DFT results

Task: estimate the r²SCAN result for an H atom (neighbours Ga at 1.63 Å (which has 3 O), Zn at 1.73 Å (2 O); nearest O at 2.49 and 2.73 Å) at an O vacancy holding two H (charge 0; as two H on metals; the missing O was bonded to 1 Ga and 2 Zn; nearest metals Zn at 1.7 Å, Ga at 2.2 Å, Zn at 2.6 Å, Zn at 3.3 Å and Ga at 3.7 Å) in low-density amorphous structure of InGaZnO4 at 5.53 grams per cubic centimetre (remark: such values missed their lab check, which had only other elements; a learned potential made the glass; includes a lasting rearrangement of the glass).
Answer: ²H QCC (C_Q) 0.079 MHz and asymmetry η_Q of the quadrupole coupling tensor 0.26